MACE-MPA-0 (machine-learned potential) predicts that the (100) tetragonal InRh2U2 surface (P4/mbm, tetragonal) (thickness t = 11.3 Å) has a surface energy of 1.48 J/m².

HSE06 gives the (111) cubic Ga6NiLa2 surface (Fm-3m, cubic) (thickness t = 5.1 Å) (remark: doubtful: it includes the strain energy of another functional's geometry) a surface energy of 1.11 J/m².

PBEsol gives the (110) cubic AgPdYMg surface (F-43m, cubic) (thickness t = 21.6 Å) a surface energy of 1.06 J/m².

AM05 predicts that the (100) surface of Sr3SeTe2 (Immm) (9.1 Å film) (remark: doubtful: it includes the strain energy of another functional's geometry) has a surface energy of 0.64 J/m².

optPBE-vdW predicts that the (11-20) surface of Sc2GeN (P63/mmc) (8.0 Å film) (remark: doubtful: it includes the strain energy of another functional's geometry) has a surface energy of 1.66 J/m².

HISS predicts that the (100) tetragonal GaTi3C surface (P4/mbm, tetragonal) (thickness t = 11.6 Å) (remark: doubtful: it includes the strain energy of another functional's geometry) has a surface energy of 2.46 J/m².

PBEsol predicts that the (100) tetragonal Ga2HfY2 surface (P4/mbm, tetragonal) (thickness t = 14.5 Å) has a surface energy of 1.74 J/m².

r2SCAN gives the (001) orthorhombic Ni5Co6Fe surface (Immm, orthorhombic) (thickness t = 15.5 Å) a surface energy of 2.45 J/m².

LDA gives the (100) tetragonal Bi2RhY surface (P4/nmm, tetragonal) (thickness t = 9.0 Å) (remark: doubtful: it includes the strain energy of another functional's geometry) a surface energy of 0.90 J/m².

PBEsol predicts that the (001) surface of W2RuSe4 (P-1) (13.4 Å film) has a surface energy of 0.29 J/m².

r2SCAN predicts that the (010) surface of blossite (V2Cu2O7) (thickness t = 5.1 Å) (remark: not the ground state) has a surface energy of 0.50 J/m².

PET-OMAD-S (machine-learned potential) predicts that the (110) surface of CaZr4Zn5 (P4/mmm) (9.5 Å film) has a surface energy of 1.42 J/m².